Computed values

## Ti3GeC (Cmcm), (1 1 0) surface plane, 6.0 Å slab
vdW-DF2 results
work function: 3.87 eV

## Ti4N3 (R-3m), (11-20) surface plane, 7.4 Å slab
DFT (PBEsol) results
work function: 3.07 eV